Computed values

## TlSe-type InGaSe2 (space group I4/mcm), (100) surface, 4.1 Å film
HISS results
remark: doubtful: it includes the strain energy of another functional's geometry
surface energy per unit area: 0.3 J m-2

## rhombohedral Be-Ni-Zn compound Be6NiZn (space group #166), (11-20) face, film thickness 5.5 Å
SG4 results
remark: doubtful: it includes the strain energy of another functional's geometry
surface energy per unit area: 2.0 J m-2

## monoclinic WRb2F4Cl2 (space group #12), (010) face, film thickness 6.2 Å
r2SCAN+SOC results
remark: doubtful: it includes the strain energy of another functional's geometry
surface energy per unit area: 0.3 J m-2

## monoclinic scandium cobalt antimonide Sc4CoSb (space group #15), (110) face, film thickness 12.8 Å
PBEsol results
surface energy per unit area: 1.0 J m-2

## monoclinic gold tin antimonide AuSn3Sb (space group #14), (001) face, film thickness 17.8 Å
HSE06 results
remark: doubtful: it includes the strain energy of another functional's geometry
surface energy per unit area: 0.3 J m-2

## orthorhombic plutonium osmium boride PuOsB4 (space group #65), (010) face, film thickness 9.4 Å
r2SCAN results
remark: not the ground state
surface energy per unit area: 2.6 J m-2

## monoclinic calcium magnesium sulfide Ca5MgS6 (space group #12), (010) face, film thickness 5.9 Å
HSE06 results
surface energy per unit area: 1.0 J m-2

## TaPt2 (space group I4/mmm), (001) surface, 16.8 Å film
r2SCAN results
surface energy per unit area: 2.4 J m-2

## Pd2CuAl3 (space group P-3m1), (11-20) surface, 8.5 Å film
OFR2 results
remark: doubtful: it includes the strain energy of another functional's geometry
surface energy per unit area: 1.3 J m-2

## LaZrTe3 (space group C2/m), (110) surface, 7.8 Å film
r2SCAN+SOC results
remark: doubtful: it includes the strain energy of another functional's geometry
surface energy per unit area: 0.5 J m-2

## rhombohedral Hg2Cd2STe3 (space group #160), (11-20) face, film thickness 11.2 Å
PET-MAD-S 1.6 (machine-learned potential) results
surface energy per unit area: 0.2 J m-2

## orthorhombic beryllium zinc telluride BeZnTe2 (space group #33), (010) face, film thickness 4.1 Å
PBEsol+U results
remark: doubtful: it includes the strain energy of another functional's geometry
surface energy per unit area: 0.3 J m-2

## rhombohedral hafnium zirconium nitride HfZr2N (space group #166), (11-20) face, film thickness 8.0 Å
LDA results
remark: doubtful: it includes the strain energy of another functional's geometry
surface energy per unit area: 2.4 J m-2

## rhombohedral CuScO2, (11-20) face, film thickness 9.6 Å
HSE06 results
surface energy per unit area: 1.1 J m-2

## half-Heusler RuHfSb, (110) face, film thickness 8.8 Å
TM results
remark: doubtful: it includes the strain energy of another functional's geometry
surface energy per unit area: 1.8 J m-2

## rhombohedral yttrium zirconium nitride YZrN2 (space group #166), (11-20) face, film thickness 13.2 Å
r2SCAN results
surface energy per unit area: 2.6 J m-2

## hexagonal Ag-In compound AgIn (space group #191), (10-10) face, film thickness 13.1 Å
PET-OMat-S (machine-learned potential) results
surface energy per unit area: 0.4 J m-2

## tetragonal Sc-Ru-Pd compound Sc3RuPd2 (space group #123), (101) face, film thickness 9.2 Å
PBEsol results
surface energy per unit area: 2.0 J m-2

## trigonal La-Rh-Co compound La6RhCo2 (space group #162), (11-20) face, film thickness 7.0 Å
HISS results
remark: doubtful: it includes the strain energy of another functional's geometry
surface energy per unit area: 0.8 J m-2

## tetragonal Zr-Pd-Zn compound ZrPd5Zn4 (space group #123), (101) face, film thickness 11.8 Å
BEEF-vdW results
remark: doubtful: it includes the strain energy of another functional's geometry
surface energy per unit area: 1.4 J m-2

## cubic scandium chromium hydride Sc2CrH6 (space group #225), (111) face, film thickness 11.2 Å
HISS results
remark: doubtful: it includes the strain energy of another functional's geometry
surface energy per unit area: 1.1 J m-2

## orthorhombic Pd-Au compound PdAu (space group #51), (100) face, film thickness 7.0 Å
r2SCAN results
surface energy per unit area: 1.2 J m-2

## trigonal hafnium titanium nitride HfTiN (space group #156), (11-20) face, film thickness 12.4 Å
SOGGA results
remark: doubtful: it includes the strain energy of another functional's geometry
surface energy per unit area: 2.5 J m-2

## Cr2Co (space group I4/mmm), (001) surface, 11.1 Å film
r2SCAN results
surface energy per unit area: 3.7 J m-2